compound	case	functional	remark	reaction threshold energy from thermochemistry at 0 K [eV]
the gas-phase dissociative electron attachment e⁻ + InH(NMe3) → In(NMe3)⁻ (as loosely held pieces) + H	-	CCSD(T)//ωB97X-D3(BJ)	not checked against measurements	2.59
the gas-phase dissociative electron attachment e⁻ + Ru(PF3)5 → Ru(PF3)4⁻ + PF3	-	r2SCAN-D4//ωB97X-D3(BJ)	not checked against measurements	-1.05
the gas-phase ion-pair formation e⁻ + PMe2(OiPr) → PMe2⁻ + OiPr⁺ (rearranged) + e⁻	-	ωB97M-V//ωB97X-D3(BJ)	not checked against measurements	8.66
the gas-phase dissociative ionization e⁻ + Hf(OMe)4(PMe3) → Hf(OMe)3(PMe3) + OCH3⁺ (rearranged) + 2 e⁻	-	B2GP-PLYP-D3(BJ)//ωB97X-D3(BJ)	not checked against measurements	12.28
GeF3(OH2) + F⁻ channel of DEA to gaseous GeF4(OH2)	-	CCSD(T)//ωB97X-D3(BJ)	not checked against measurements	2.03
the gas-phase ion-pair formation e⁻ + MgCp(SiH3) → MgCp⁺ + SiH3⁻ + e⁻	-	PBE0-D3(BJ)//ωB97X-D3(BJ)	not checked against measurements	7.85
gas-phase dissociative ionization e⁻ + GaCl2(iPr-amd) → GaCl2⁺ + iPr-amd + 2 e⁻	iPr-amd: N,N'-diisopropylacetamidinato	r2SCAN-D4//ωB97X-D3(BJ)	not checked against measurements	12.33
gas-phase dissociative electron attachment e⁻ + La(NH2)(NEtMe)2 → La(NEtMe)2⁻ + NH2	-	ωB97M-V//ωB97X-D3(BJ)	not checked against measurements	3.51
gas-phase dissociative ionization e⁻ + Mo(NtBu)(NMe2)2 → Mo(NtBu)(NMe2) + NMe2⁺ (rearranged) + 2 e⁻	-	PBE0-D3(BJ)//ωB97X-D3(BJ)	not checked against measurements; a ground state's spin is unsure	8.75
gas-phase dissociative ionization e⁻ + GaF3(SMe2) → GaF3⁺ + Me2S + 2 e⁻	-	CCSD(T)//ωB97X-D3(BJ)	not checked against measurements	15.51
gas-phase dissociative ionization e⁻ + Ni(OH)(iPr-amd) → Ni(OH)⁺ + iPr-amd + 2 e⁻	iPr-amd: N,N'-diisopropylacetamidinato	r2SCAN-D4//ωB97X-D3(BJ)	not checked against measurements	12.19
gas-phase dissociative electron attachment e⁻ + ScCl2(NHtBu) → ScCl2 + NHtBu⁻	-	r2SCAN-D4//ωB97X-D3(BJ)	not checked against measurements	3.49